LaCuOS (P4/nmm), electrons by HSE06 + spin-orbit coupling → Seebeck coefficient S at T = 300 K and doping concentration 1e+18 cm⁻³ -469 uV/K, Seebeck coefficient S at T = 300 K and doping concentration 1e+19 cm⁻³ -274 uV/K, Seebeck coefficient S at T = 300 K and doping concentration 1e+20 cm⁻³ -104 uV/K, Seebeck coefficient S at T = 300 K and doping concentration 1e+21 cm⁻³ -38 uV/K
NbSe2Br2 (P-1), holes by r²SCAN + spin-orbit coupling (remark: The undoped crystal's own electrons and holes change the coefficient by 10 μV/K or more up to 10¹⁸ per cm³ at 900 K, and the second set's often at heavier doping and lower temperature too. Those values hang on the gap, and on giving electrons and holes the same relaxation time. r2SCAN usually makes a gap too narrow. HSE06 gives these bands a gap of 1.84 eV) → Seebeck coefficient S at T = 300 K and doping concentration 1e+18 cm⁻³ 644 uV/K, Seebeck coefficient S at T = 300 K and doping concentration 1e+19 cm⁻³ 446 uV/K, Seebeck coefficient S at T = 300 K and doping concentration 1e+20 cm⁻³ 251 uV/K, Seebeck coefficient S at T = 300 K and doping concentration 1e+21 cm⁻³ 81 uV/K